OH-terminated amorphous SiO2 (4.1 OH nm⁻²), reaction O-[C4H12NSi]* + MoF6 → O-MoF5* + [C4H12NSi]F at a full inhibitor layer of bis(dimethylamino)dimethylsilane (bound by SiMe2(NMe2)2 + H* → SiC4H12N* + C2H7N; 2.1 per nm²), less one molecule per cell,, at a gas pressure of 10 Pa, in a 1.45 nm² simulation cell
functional: transition-state theory on HSE06-D3(BJ)//r2SCAN+rVV10
remark: not checked against measurements; its electronic state is in doubt; one patch of a glass that a learned potential made; the reference layer relaxed to a lower form; the slab has a lower form; with estimated vibrations
log10 k_fwd (k_fwd in s⁻¹, adsorbed reactant) at 400 °C: -4.0

bare tungsten(110), reaction [CH3O3S]* + Hf(NMe2)4 → NMe2* + [CH3O3S]Hf(NMe2)3* (Hf(NMe2)4 = tetrakis(dimethylamido)hafnium) at a full inhibitor layer of methanesulfonic acid (bound by MeSO3H → CH3SO3* + ½ H2; 6.1 per nm²), less one molecule per cell,, at a gas pressure of 10 Pa, in a 1.48 nm² simulation cell
functional: transition-state theory on r2SCAN+rVV10
remark: not checked against measurements; a lower path may exist; an unconfirmed saddle; its electronic state is in doubt; with estimated vibrations
log10(ν / s⁻¹) of the reaction out of the adsorbed state at 250 °C: 8.5
log10 k_fwd (k_fwd in s⁻¹, adsorbed reactant) at 250 °C: -10.1

trimolybdenum silicide (Mo3Si) [Pm-3n, No. 223], substitutional Cl (Cl_Mo) in the off-centre configuration
functional: r2SCAN meta-GGA
remark: not checked against measurements
E_f − E_f,min for Cl sites, Mo-rich limit bounded by zero native defect formation energy: 1.39 eV
E_f − E_f,min for Cl sites, Si-rich limit bounded by zero native defect formation energy: 0.00 eV
E_f − E_f,min for Cl sites at mid-range chemical potentials: 0.00 eV

an O vacancy near the interface of amorphous Al2O3 on amorphous In3GaZn2O8, 2.2 Å into the amorphous Al2O3 from interface 1
functional: r2SCAN meta-GGA
remark: one site in one model; one charge is only metastable; a nearby site is lower; a lower state of another sort isn't counted; a lower structure may be missing; the same calculation in HSE06 missed its lab check
ε(+2/+1) − E_VBM, a-In3GaZn2O8: 2.31 eV
ε(+2/0) − E_VBM, a-In3GaZn2O8: 2.04 eV

hexafluoroacetylacetone (enol) adsorbed on bare NiAl(110), molecular adsorption, coverage 1.08 nm⁻²
functional: vdW-DF2
remark: the same calculation in r2SCAN+rVV10 missed its lab check
E_ads (negative for stable adsorption): -0.47 eV

amorphous Si-O-C network in which 9% of the atoms are C and none are H (model stoichiometry Si42C10O64), reaction Si-O + HF → Si-F + H-O of one molecule with one Si-O bond, one bond chosen as representative, 1.61 Å long, coordination 4 O at the attacked Si and 2 Si at the leaving O, angle at that O 122°
functional: r2SCAN+rVV10
remark: the glass is a bond-switching model
ZPVE contribution to the reactant-complex energy (w.r.t. the infinitely separated molecule and glass): 0.07 eV

second transition state in the aqueous cleavage of the Si-O bond of Si(OH)-O at a bridgehead of the cage Si(OSiH2O)3SiH (a cluster model of SiO2) by acid hydrolysis with H3O⁺, 3 further explicit waters, etchant at 1 mol/L, associative path; at this point: H transfer
functional: B3LYP-D4/C-PCM
distance between the central Si and the leaving O: 1.864 Å
absolute value of the imaginary frequency: 364 cm-1

SnO2 (tetragonal, P42/mnm) with 4.17% Hf occupancy of the Sn site (1.1×10²¹ cm⁻³), periodic array of neutral dopants, at the undoped r2SCAN lattice, site symmetry mmm
functional: r2SCAN meta-GGA
remark: not checked against measurements
average distance from Hf to its nearest neighbors: 2.070 Å
smallest interatomic separation between Hf and its nearest neighbors (NN): 2.068 Å
maximum Hf–ligand bond length: 2.071 Å
Hf displacement from the substitutional site: 0.00 Å
average first-nearest-neighbor (1NN) distance at the host site prior to substitution: 2.064 Å

ruthenium monoaluminide (RuAl) [Pm-3m, No. 221], Mo replacing Al (MoAl)
functional: optB86b-vdW on r2SCAN geometries
remark: not checked against measurements
solution energy of Mo relative to bulk Mo and bulk Al: 0.65 eV

amorphous phase of In-Ga-Zn-O with 1:1:2 cation stoichiometry, H on metal at an O vacancy holding one H (charge -1; with two electrons trapped on metals)
functional: HSE06 on r2SCAN geometries
remark: such values missed their lab check, which had only other elements; a learned potential made the glass; most sites may ionize in a larger cell; most sites include a lasting rearrangement of the glass; most sites are probably less stable than at charge +1
mean abs(C_Q) for ²H over 13 sites: 0.068 MHz
min. absolute ²H QCC (C_Q, 13 sites): 0.048 MHz
maximum magnitude of the ²H quadrupolar coupling constant C_Q over 13 sites: 0.084 MHz
standard deviation (1σ) of the magnitude of the ²H quadrupolar coupling constant C_Q over 13 sites: 0.011 MHz
size of the quadrupole coupling C_Q of ²H (mean over the 4 sites where it's bonded to 1 Ga and 1 Zn): 0.075 MHz
size of the quadrupole coupling C_Q of ²H (mean over the 4 sites where it's bonded to 1 In and 1 Zn): 0.067 MHz

InAs (F-43m) with Mg on 6.25% of the In sites (1.1×10²¹ cm⁻³), periodic array of neutral dopants, at the undoped r2SCAN+rVV10 lattice, no spin-orbit coupling
functional: HSE06 on r2SCAN geometries
remark: this method missed its lab check
calculated Δ(EC − EV) on doping for the host-like band edges: 0.126 eV

oxidation of the Si-Ge bond in the SiGe cluster model SiH(SiH3)2-GeH3 by aqueous peracetic acid, oxidation in a single elementary step, 1 molar etchant, 3 more waters included explicitly
functional: LC-ωPBE-D3(BJ)/SMD//B3LYP-D4
remark: this method missed its lab check; the change with temperature is unreliable; ωB97M-V's barriers for Ge and SiGe are far above those from measured etch rates
log10(k_Eyring/s⁻¹) per bond at 80 °C with 1 mol/L etchant: -10.3